First-principles data

r²SCAN predicts that BaSr5Au6 (space group Cmmm) has a fraction of daylight transmitted by a 10-nm-thick film of 64 %, a width of the hyperbolic frequency range of 0.00 eV and an average imaginary part of the interband relative permittivity (800–2500 nm) of 7.8. r2SCAN+rVV10 predicts that La5Se7 (space group C2/m) has a fraction of daylight transmitted by a 10-nm-thick film of 80 %, a width of the hyperbolic frequency range of 0.34 eV and an average imaginary part of the interband relative permittivity (800–2500 nm) of 2.9. r²SCAN predicts that Sc5S6 (space group C2/m) has a fraction of daylight transmitted by a 10-nm-thick film of 88 %, a width of the hyperbolic frequency range of 0.00 eV and an average imaginary part of the interband relative permittivity (800–2500 nm) of 9.2. r²SCAN predicts that LaAgCd (space group P-6m2) has a fraction of daylight transmitted by a 10-nm-thick film of 38 %, a width of the hyperbolic frequency range of 0.00 eV and an average imaginary part of the interband relative permittivity (800–2500 nm) of 47. r²SCAN gives Ba2IrAuC (space group P4/mmm) a fraction of daylight transmitted by a 10-nm-thick film of 45 %, a width of the hyperbolic frequency range of 0.09 eV and an average imaginary part of the interband relative permittivity (800–2500 nm) of 6.3. r2SCAN+rVV10 gives MgInTe2 (space group R-3m) a fraction of daylight transmitted by a 10-nm-thick film of 33 %, a width of the hyperbolic frequency range of 0.00 eV and an average imaginary part of the interband relative permittivity (800–2500 nm) of 0.72. r²SCAN predicts that Ba2MgAu2 (space group Ibam) has a fraction of daylight transmitted by a 10-nm-thick film of 41 %, a width of the hyperbolic frequency range of 0.00 eV and an average imaginary part of the interband relative permittivity (800–2500 nm) of 31. r²SCAN predicts that La2ScZn3 (space group P63/mmc) has a fraction of daylight transmitted by a 10-nm-thick film of 21 %, a width of the hyperbolic frequency range of 0.00 eV and an average imaginary part of the interband relative permittivity (800–2500 nm) of 55. r2SCAN+rVV10 predicts that K3AgAu2Cl9 (space group P-3m1) has a fraction of daylight transmitted by a 10-nm-thick film of 90 %, a width of the hyperbolic frequency range of 0.00 eV and an average imaginary part of the interband relative permittivity (800–2500 nm) of 13. r²SCAN gives LaZnGe (space group P-6m2) a fraction of daylight transmitted by a 10-nm-thick film of 35 %, a width of the hyperbolic frequency range of 0.00 eV and an average imaginary part of the interband relative permittivity (800–2500 nm) of 9.3. r2SCAN+rVV10 predicts that La2PI2 (space group P-3m1) has a fraction of daylight transmitted by a 10-nm-thick film of 80 %, a width of the hyperbolic frequency range of 0.88 eV and an average imaginary part of the interband relative permittivity (800–2500 nm) of 0.81. r²SCAN predicts that Ba2CuZnSn2 (space group P-6m2) has a fraction of daylight transmitted by a 10-nm-thick film of 57 %, a width of the hyperbolic frequency range of 0.13 eV and an average imaginary part of the interband relative permittivity (800–2500 nm) of 21. r²SCAN gives Sr2MgAu (space group Amm2) a fraction of daylight transmitted by a 10-nm-thick film of 52 %, a width of the hyperbolic frequency range of 0.00 eV and an average imaginary part of the interband relative permittivity (800–2500 nm) of 38. r²SCAN predicts that CaAg2InS4 (space group I-42m) has a fraction of daylight transmitted by a 10-nm-thick film of 81 %, a width of the hyperbolic frequency range of 0.84 eV and an average imaginary part of the interband relative permittivity (800–2500 nm) of 0.48. r²SCAN gives Sr5MgAg2 (space group I4/mcm) a fraction of daylight transmitted by a 10-nm-thick film of 56 %, a width of the hyperbolic frequency range of 0.00 eV and an average imaginary part of the interband relative permittivity (800–2500 nm) of 34. r²SCAN gives ordered Ba0.5Ca0.5Au (space group Amm2) a fraction of daylight transmitted by a 10-nm-thick film of 57 %, a width of the hyperbolic frequency range of 0.00 eV and an average imaginary part of the interband relative permittivity (800–2500 nm) of 26. r²SCAN gives Sc8CO4N3 (space group R-3m) a fraction of daylight transmitted by a 10-nm-thick film of 90 %, a width of the hyperbolic frequency range of 0.00 eV and an average imaginary part of the interband relative permittivity (800–2500 nm) of 0.81. r²SCAN gives Sr4Nb3O10 (space group I4/mmm) a fraction of daylight transmitted by a 10-nm-thick film of 94 %, a width of the hyperbolic frequency range of 0.18 eV and an average imaginary part of the interband relative permittivity (800–2500 nm) of 9.3. r²SCAN gives Ca2YAg2 (space group P4/mbm) a fraction of daylight transmitted by a 10-nm-thick film of 37 %, a width of the hyperbolic frequency range of 0.00 eV and an average imaginary part of the interband relative permittivity (800–2500 nm) of 41. r²SCAN gives LaY5S6 (space group C2/m) a fraction of daylight transmitted by a 10-nm-thick film of 76 %, a width of the hyperbolic frequency range of 0.00 eV and an average imaginary part of the interband relative permittivity (800–2500 nm) of 3.8. r2SCAN+rVV10 gives K5Pb2S5 (space group C2/m) a fraction of daylight transmitted by a 10-nm-thick film of 78 %, a width of the hyperbolic frequency range of 0.29 eV and an average imaginary part of the interband relative permittivity (800–2500 nm) of 3.4. r²SCAN predicts that BaCu4Ga2 (space group I4/mcm) has a fraction of daylight transmitted by a 10-nm-thick film of 42 %, a width of the hyperbolic frequency range of 0.00 eV and an average imaginary part of the interband relative permittivity (800–2500 nm) of 34. r2SCAN+rVV10 gives Ba2LaSe3 (space group P-3m1) a fraction of daylight transmitted by a 10-nm-thick film of 93 %, a width of the hyperbolic frequency range of 0.18 eV and an average imaginary part of the interband relative permittivity (800–2500 nm) of 6.9. r2SCAN+rVV10 gives GeSe2F5 (space group C2/m) a fraction of daylight transmitted by a 10-nm-thick film of 90 %, a width of the hyperbolic frequency range of 0.93 eV and an average imaginary part of the interband relative permittivity (800–2500 nm) of 0.00. r²SCAN predicts that CaSc2Se3 (space group Immm) has a fraction of daylight transmitted by a 10-nm-thick film of 86 %, a width of the hyperbolic frequency range of 0.00 eV and an average imaginary part of the interband relative permittivity (800–2500 nm) of 7.1. r²SCAN gives CaAg8 (space group I4/mmm) a fraction of daylight transmitted by a 10-nm-thick film of 46 %, a width of the hyperbolic frequency range of 0.00 eV and an average imaginary part of the interband relative permittivity (800–2500 nm) of 32. r²SCAN predicts that RbAg2(CO3)2 (space group P-1) has a fraction of daylight transmitted by a 10-nm-thick film of 93 %, a width of the hyperbolic frequency range of 0.64 eV and an average imaginary part of the interband relative permittivity (800–2500 nm) of 2.7. r²SCAN predicts that Sr2CuRhO6 (space group I4/m) has a fraction of daylight transmitted by a 10-nm-thick film of 57 %, a width of the hyperbolic frequency range of 0.00 eV and an average imaginary part of the interband relative permittivity (800–2500 nm) of 13. r²SCAN gives Sc3ZrC2Se2 (space group P3m1) a fraction of daylight transmitted by a 10-nm-thick film of 33 %, a width of the hyperbolic frequency range of 0.63 eV and an average imaginary part of the interband relative permittivity (800–2500 nm) of 3.0. r²SCAN predicts that CaPdAs (space group P-6m2) has a fraction of daylight transmitted by a 10-nm-thick film of 53 %, a width of the hyperbolic frequency range of 0.46 eV and an average imaginary part of the interband relative permittivity (800–2500 nm) of 8.0. r2SCAN+rVV10 predicts that BaSr2LaSe4 (space group P2/m) has a fraction of daylight transmitted by a 10-nm-thick film of 93 %, a width of the hyperbolic frequency range of 0.00 eV and an average imaginary part of the interband relative permittivity (800–2500 nm) of 1.1. r²SCAN predicts that Ca2SbO2Se2 (space group C2/m) has a fraction of daylight transmitted by a 10-nm-thick film of 57 %, a width of the hyperbolic frequency range of 0.85 eV and an average imaginary part of the interband relative permittivity (800–2500 nm) of 0.00.